{"compound": "Cu₂SiSe₃", "space_group": "Cc", "system": "+0.75% (010) biaxial strain", "method": "DFT (r2SCAN)", "longest Si–neighbour distance in the first coordination sphere [Å]": 2.421, "lattice strain Δd/d0 of the (010) planes [%]": -0.531}
{"compound": "ordered Si₂.₅Sn₁.₅C", "space_group": "Cm", "system": "ε_[010] = -1%, uniaxial", "method": "DFT (r2SCAN)", "longest Si–neighbour distance in the first coordination sphere [Å]": 2.751, "avg. transverse strain εT [%]": 0.240}
{"compound": "Ba₃Ge₂Si₂", "space_group": "Immm", "system": "1.5 GPa", "method": "DFT (r2SCAN)", "longest Si–neighbour distance in the first coordination sphere [Å]": 2.468, "relative volume change [%]": -3.363}
{"compound": "Si₄CSn₃", "space_group": "Pmm2", "system": "+1% (001) biaxial strain", "method": "DFT (r2SCAN)", "longest Si–neighbour distance in the first coordination sphere [Å]": 2.561, "lattice strain Δd/d0 of the (001) planes [%]": -0.856}
{"compound": "orthorhombic tridymite (SiO2)", "space_group": "C2221", "system": "+1.6% biaxial strain in the (010) plane", "method": "hybrid DFT (HSE06)", "longest Si–neighbour distance in the first coordination sphere [Å]": 1.609}
{"compound": "ordered Ge₀.₇₅Si₀.₂₅", "space_group": "C2/m", "system": "ε_[100] = +1%, uniaxial", "method": "DFT (r2SCAN)", "longest Si–neighbour distance in the first coordination sphere [Å]": 2.424}
{"compound": "Ag₂SiSeTe₂", "space_group": "Cmc2₁", "system": "-1.6% (100) biaxial strain", "method": "DFT (r2SCAN)", "longest Si–neighbour distance in the first coordination sphere [Å]": 2.472, "lattice strain Δd/d0 of the (100) planes [%]": 1.955}
{"compound": "Rb2SiSb2", "space_group": "Ibam", "system": "+0.5% biaxial strain in the (010) plane", "method": "hybrid DFT (HSE06)", "longest Si–neighbour distance in the first coordination sphere [Å]": 2.608, "lattice strain Δd/d0 of the (010) planes [%]": -0.186}
{"compound": "CoPdNi₂Si₄", "space_group": "Pm", "system": "+1.5% (001) biaxial strain", "method": "DFT (r2SCAN)", "longest Si–neighbour distance in the first coordination sphere [Å]": 2.811, "lattice strain Δd/d0 of the (001) planes [%]": -1.312}
{"compound": "orthorhombic BaSi₂", "system": "+1.5% (010) biaxial strain", "method": "DFT (r2SCAN)", "longest Si–neighbour distance in the first coordination sphere [Å]": 2.413, "lattice strain Δd/d0 of the (010) planes [%]": -1.007}
{"compound": "Ge₂Si₂C", "space_group": "Imm2", "system": "-1.2% (100) biaxial strain", "method": "DFT (r2SCAN)", "longest Si–neighbour distance in the first coordination sphere [Å]": 2.328, "lattice strain Δd/d0 of the (100) planes [%]": 0.777}
{"compound": "Si₃Ge₄", "space_group": "C2/m", "system": "2 GPa", "method": "DFT (r2SCAN)", "longest Si–neighbour distance in the first coordination sphere [Å]": 2.389, "relative volume change [%]": -2.271}
{"compound": "orthorhombic Ni₂Si", "system": "ε_[010] = +2%, uniaxial", "method": "DFT (r2SCAN)", "longest Si–neighbour distance in the first coordination sphere [Å]": 2.646, "avg. transverse strain εT [%]": -0.722}
{"compound": "SnSi₄C₃Ge₂", "space_group": "Imm2", "system": "-0.5% (100) biaxial strain", "method": "r²SCAN+rVV10", "longest Si–neighbour distance in the first coordination sphere [Å]": 1.917, "lattice strain Δd/d0 of the (100) planes [%]": 0.216}
{"compound": "beta-ZrSi", "space_group": "Cmcm", "system": "+2.25% uniaxial strain along [100]", "method": "DFT (r2SCAN)", "longest Si–neighbour distance in the first coordination sphere [Å]": 2.939, "avg. transverse strain εT [%]": -0.588}
{"compound": "PbSiGe₂", "space_group": "Pmm2", "system": "-1.5% (001) biaxial strain", "method": "DFT (r2SCAN)", "longest Si–neighbour distance in the first coordination sphere [Å]": 2.639, "lattice strain Δd/d0 of the (001) planes [%]": 1.263}
{"compound": "Sr3SiO", "space_group": "Pnma", "system": "-1.2% biaxial strain in the (001) plane", "method": "DFT (r2SCAN)", "longest Si–neighbour distance in the first coordination sphere [Å]": 3.535, "lattice strain Δd/d0 of the (001) planes [%]": 0.765}
{"compound": "PdNiPtSi2", "space_group": "Pmc21", "system": "+2.4% biaxial strain in the (100) plane", "method": "DFT (r2SCAN)", "longest Si–neighbour distance in the first coordination sphere [Å]": 3.097, "lattice strain Δd/d0 of the (100) planes [%]": -3.020}
{"compound": "ordered Si₀.₅Ge₀.₄Sn₀.₁", "space_group": "Imm2", "system": "ε_[001] = -2.4%, uniaxial", "method": "hybrid DFT (HSE06)", "longest Si–neighbour distance in the first coordination sphere [Å]": 2.534, "avg. transverse strain εT [%]": 0.667}
{"compound": "thortveitite-type In₂Si₂O₇", "system": "ε_[001] = -1.6%, uniaxial", "method": "hybrid DFT (HSE06)", "longest Si–neighbour distance in the first coordination sphere [Å]": 1.631, "avg. transverse strain εT [%]": 0.554}
{"compound": "Zn₂SiO₄-V", "system": "-3% (001) biaxial strain", "method": "hybrid DFT (HSE06)", "longest Si–neighbour distance in the first coordination sphere [Å]": 1.675, "lattice strain Δd/d0 of the (001) planes [%]": 4.299}
{"compound": "Y₂Re₂CSi₂", "space_group": "C2/m", "system": "6 GPa", "method": "DFT (r2SCAN)", "longest Si–neighbour distance in the first coordination sphere [Å]": 2.481, "relative volume change [%]": -3.670}
{"compound": "C₄₆H₅₄Si₂", "space_group": "P1̄", "system": "2 GPa", "method": "rVV10", "longest Si–neighbour distance in the first coordination sphere [Å]": 1.902, "relative volume change [%]": -10.40}
{"compound": "Ni4SiGe3", "space_group": "Pm", "system": "+3% biaxial strain in the (010) plane", "method": "DFT (r2SCAN)", "longest Si–neighbour distance in the first coordination sphere [Å]": 2.451, "lattice strain Δd/d0 of the (010) planes [%]": -4.296}
{"compound": "SiSe2", "space_group": "Ibam", "method": "HSE06+D3", "longest Si–neighbour distance in the first coordination sphere [Å]": 2.275}
{"compound": "Cu6SiGe", "space_group": "Pmm2", "system": "-3% uniaxial strain along [100]", "method": "DFT (r2SCAN)", "longest Si–neighbour distance in the first coordination sphere [Å]": 2.663, "avg. transverse strain εT [%]": 1.132}
{"compound": "orthorhombic SiS₂", "system": "-1.5% (010) biaxial strain", "method": "HSE06+D3", "longest Si–neighbour distance in the first coordination sphere [Å]": 2.120, "lattice strain Δd/d0 of the (010) planes [%]": 1.008}
{"compound": "SiI3At", "space_group": "Pmn21", "system": "at 6 GPa", "method": "HSE06+D3", "longest Si–neighbour distance in the first coordination sphere [Å]": 2.476, "relative volume change [%]": -33.78}
{"compound": "SnGeCSi₅", "space_group": "P222", "method": "DFT (r2SCAN)", "longest Si–neighbour distance in the first coordination sphere [Å]": 2.365}
{"compound": "Ge6Si5C3", "space_group": "Cm", "system": "+2% uniaxial strain along [001]", "method": "DFT (r2SCAN)", "longest Si–neighbour distance in the first coordination sphere [Å]": 2.362, "avg. transverse strain εT [%]": -0.508}
{"compound": "ordered Sn₀.₄Ge₀.₃Si₀.₃", "space_group": "Imm2", "system": "-3% (001) biaxial strain", "method": "DFT (r2SCAN)", "longest Si–neighbour distance in the first coordination sphere [Å]": 2.565, "lattice strain Δd/d0 of the (001) planes [%]": 2.454}
{"compound": "Si₂CN₄", "space_group": "Aea2", "system": "-4.5% (010) biaxial strain", "method": "hybrid DFT (HSE06)", "longest Si–neighbour distance in the first coordination sphere [Å]": 1.709, "lattice strain Δd/d0 of the (010) planes [%]": 1.295}